crystal & case & method & remark & segregation energy from a substitutional site in bulk CoSi (negative if bound) [eV] \\
\hline
C occupying Si sites at the coincidence-lattice interface of B20-structured CoSi(001) against Ti-terminated TiN(111) & substituting for Si 1.3 Å from the interface plane, one solute atom per 1.15 nm², matched at 6:15 surface cells, rotated by 0°, TiN strained by 1.5% and -2.4% & r2SCAN & not checked against measurements; an idealized interface, with no sites tried inside the TiN; may not be fully relaxed; the host has moments that may be an artifact; the interface was relaxed in a higher electronic state & -2.37 \\
Sb substituting for Si at the coincidence interface of B20 CoSi(001) with O-terminated α-quartz SiO2(0001) & substituting for Si 1.3 Å from the interface plane, one solute atom per 1.54 nm², matched at 8:7 surface cells, rotated by 0°, SiO2 strained by 2.9% and 1.8% & r2SCAN & not checked against measurements; an idealized interface, with no sites tried inside the SiO2; the partner has distorted; the host has moments that may be an artifact; the interface was relaxed in a higher electronic state & -1.69 \\
B substituting for Si at the coincidence interface of B20 CoSi(001) with Ta-terminated WC-type TaN(0001) & substituting for Si 1.3 Å from the interface plane, one solute atom per 1.54 nm², matched at 8:21 surface cells, rotated by 0°, TaN strained by -0.5% and -1.5% & r2SCAN & not checked against measurements; an idealized interface, with no sites tried inside the TaN; the host has moments that may be an artifact; the interface was relaxed in a higher electronic state & -1.51 \\